cubic GaAg2Li (space group Fm-3m) | SevenNet-l3i5 (machine-learned potential) | volume 16.3 Å^3/atom
trigonal FeCo (space group P3m1), substitutional Ni on the Co site (Ni(Co)) (site 2 of 3), 16.7% Ni-doped | BLYP | DOS within ~0.4 eV of E_F 1.318 states/eV per atom | spin polarization near the Fermi level -18.24 % | net spin magnetisation per cell 21.51 μB | largest atomic spin magnetic moment 2.347 μB